Formula  Symmetry  Case  Theory  Remark  Wave number within the harmonic approximation [cm-1]  Harmonic frequency with the defect's ²⁸Si replaced by ³⁰Si [cm-1]
α-quartz GeO2  P3121  hafnium–silicon defect pair (Hf_Ge–Si_Ge), charge 0, C1 symmetry, local vibrational mode: the 3rd highest of 9, mainly a stretch of O-Si  DFT-r2SCAN  its lab check passed, but had no case like this; may lie within the host's longitudinal optical band  1011  1005